{"compound": "amorphous HfO2 with 6.7 OH per nm²", "system": "reaction O-H* + HfCp2Me2 → O-Hf(C5H5)2Me* + CH4 (HfCp2Me2 = bis(cyclopentadienyl)dimethylhafnium) at a full inhibitor layer of (dimethylamino)trimethylsilane (bound by SiMe3(NMe2) + H* → SiC3H9* + C2H7N; 2.5 per nm²), 1.19 nm² cell", "method": "r2SCAN+rVV10", "remark": "one patch of a glass that a learned potential made", "Bader charge of the reacting O atom at the transition state [e]": -1.29, "Bader charge of the reacting H atom at the transition state [e]": 0.46, "Bader charge of the reacting Hf atom at the transition state [e]": 2.25, "Bader charge of the reacting C atom at the transition state [e]": -0.43}
{"compound": "amorphous Ta2O5 surface bearing 4.7 OH groups per nm²", "system": "reaction O-H* + MoCl5 → O-MoCl4* + HCl at a full inhibitor layer of aniline (bound by aniline + OH* → C6H6N* + H2O; 3.9 per nm²), less one molecule per cell,, cell footprint 1.27 nm²", "method": "r2SCAN+rVV10", "remark": "one patch of a glass that a learned potential made; the slab has a lower form", "Bader charge of the reacting O atom at the transition state [e]": -1.16, "Bader charge of the reacting H atom at the transition state [e]": 0.44, "Bader charge of the reacting Mo atom at the transition state [e]": 1.95, "Bader charge of the reacting Cl atom at the transition state [e]": -0.43}
{"compound": "amorphous SiO2 surface bearing 4.1 OH groups per nm²", "system": "reaction O-H* + HfCp2Me2 → O-Hf(C5H5)2Me* + CH4 (HfCp2Me2 = bis(cyclopentadienyl)dimethylhafnium) at a full inhibitor layer of trimethoxy(propyl)silane (bound by Si(nPr)(OMe)3 + H* → SiC5H13O2* + CH4O; 2.8 per nm²), less one molecule per cell,, cell footprint 1.45 nm²", "method": "r2SCAN+rVV10", "remark": "one patch of a glass that a learned potential made; the slab has a lower form", "Bader charge of the reacting O atom at the transition state [e]": -1.48, "Bader charge of the reacting H atom at the transition state [e]": 0.53, "Bader charge of the reacting Hf atom at the transition state [e]": 2.19, "Bader charge of the reacting C atom at the transition state [e]": -0.47}
{"compound": "clean (111) surface of platinum", "system": "reaction [C2H4O]H* + MoO2Cl2 → [C2H4O]MoO2Cl* + HCl at a full inhibitor layer of ethanol (bound by EtOH → C2H5O* + ½ H2; 4.2 per nm²), cell footprint 1.67 nm²", "method": "r2SCAN+rVV10", "remark": "an unconfirmed saddle; the reference layer relaxed to a lower form", "Bader charge of the reacting O atom at the transition state [e]": -1.11, "Bader charge of the reacting H atom at the transition state [e]": 0.48, "Bader charge of the reacting Mo atom at the transition state [e]": 2.58, "Bader charge of the reacting Cl atom at the transition state [e]": -0.53}
{"compound": "Cu2O(100) surface bearing 5.6 bridging OH groups per nm², representing the native oxide of copper", "system": "reaction O-H* + Ru(C6H6)(chd) → O-Ru(chd)(C6H6·H)* (Ru(C6H6)(chd) = (benzene)(1,3-cyclohexadiene)ruthenium), cell footprint 1.43 nm²", "method": "r2SCAN+rVV10", "Bader charge of the reacting O atom at the transition state [e]": -1.10, "Bader charge of the reacting H atom at the transition state [e]": 0.35, "Bader charge of the reacting Ru atom at the transition state [e]": 0.81, "Bader charge of the reacting C atom at the transition state [e]": -0.13}
{"compound": "hydroxyl-covered α-Al2O3(0001) surface bearing 15.3 bridging OH groups nm⁻²", "system": "reaction O-SiMe3* + NH3 → O-H* + SiMe3(NH2) (inhibitor's displacement; following O-H* + SiMe3(NMe2) → O-SiMe3* + HNMe2; the grafted Si is bonded to one O of the surface), cell cross-section 1.37 nm² parallel to the surface", "method": "r2SCAN+rVV10", "Bader charge of the reacting O atom at the transition state [e]": -1.60, "Bader charge of the reacting Si atom at the transition state [e]": 2.94, "Bader charge of the reacting N atom at the transition state [e]": -1.39, "Bader charge of the reacting H atom at the transition state [e]": 0.50}
{"compound": "amorphous TiO2 surface bearing 4.1 OH groups per nm²", "system": "reaction [C2H3O2]* + Ru(tmm)(CO)3 → [C2H3O2]Ru(tmm)(CO)2* + CO (Ru(tmm)(CO)3 = tricarbonyl(trimethylenemethane)ruthenium) at a full inhibitor layer of acetic acid (bound by AcOH + OH* → C2H3O2* + H2O; 4.1 per nm²), less one molecule per cell,, cell footprint 1.46 nm²", "method": "r2SCAN+rVV10", "remark": "an unconfirmed saddle; one patch of a glass that a learned potential made", "Bader charge of the reacting O atom at the transition state [e]": -1.24, "Bader charge of the reacting Ru atom at the transition state [e]": 0.89, "Bader charge of the reacting C atom at the transition state [e]": 1.15}
{"compound": "wurtzite CoO(0001) with 5.7 bridging OH per nm² (a model of cobalt's native oxide)", "system": "reaction Ru(tmm)(CO)3 → Ru(tmm)(CO)2* + CO (Ru(tmm)(CO)3 = tricarbonyl(trimethylenemethane)ruthenium), 1.40 nm² cell", "method": "r2SCAN+rVV10", "Bader charge of the reacting O atom at the transition state [e]": -1.24, "Bader charge of the reacting Ru atom at the transition state [e]": 0.84, "Bader charge of the reacting C atom at the transition state [e]": 0.95}
{"compound": "clean (110) surface of tungsten", "system": "reaction [C2H3O2]* + Ru(tmm)(CO)3 → [C2H3O2]Ru(tmm)(CO)2* + CO (Ru(tmm)(CO)3 = tricarbonyl(trimethylenemethane)ruthenium) at a full inhibitor layer of acetic acid (bound by AcOH → C2H3O2* + ½ H2; 7.4 per nm²), cell footprint 1.48 nm²", "method": "r2SCAN+rVV10", "remark": "an unconfirmed saddle", "Bader charge of the reacting O atom at the transition state [e]": -1.24, "Bader charge of the reacting Ru atom at the transition state [e]": 0.87, "Bader charge of the reacting C atom at the transition state [e]": 1.14}
{"compound": "a-MoO3 surface (4.1 OH nm⁻²) representing the native oxide of molybdenum", "system": "reaction C3H9Si* + H2 → C3H10Si + H* at a full inhibitor layer of (dimethylamino)trimethylsilane (bound by SiMe3(NMe2) + H* → SiC3H9* + C2H7N; 2.7 per nm²), cell footprint 1.46 nm²", "method": "r2SCAN+rVV10", "remark": "one patch of a glass that a learned potential made", "Bader charge of the reacting O atom at the transition state [e]": -1.33, "Bader charge of the reacting Si atom at the transition state [e]": 2.93}
{"compound": "β-Si3N4(0001) with surface group densities of 6.0 nm⁻² (OH) and 6.0 nm⁻² (NH)", "system": "reaction C4H12NSi* + H2 → C4H13NSi + H* at a full inhibitor layer of bis(dimethylamino)dimethylsilane (bound by SiMe2(NMe2)2 + H* → SiC4H12N* + C2H7N; 2.0 per nm²), cell footprint 1.50 nm²", "method": "r2SCAN+rVV10", "remark": "the slab has a lower form", "Bader charge of the reacting O atom at the transition state [e]": -1.54, "Bader charge of the reacting Si atom at the transition state [e]": 3.02}
{"compound": "AlN(10-10), with one OH on each top Al and one H on each top N", "system": "reaction O-H* + HfCl4 → O-HfCl3* + HCl (first ligand exchange), 0.93 nm² cell", "method": "r2SCAN+rVV10", "Bader charge of the reacting O atom at the transition state [e]": -1.46, "Bader charge of the reacting H atom at the transition state [e]": 0.56, "Bader charge of the reacting Hf atom at the transition state [e]": 2.54, "Bader charge of the reacting Cl atom at the transition state [e]": -0.70}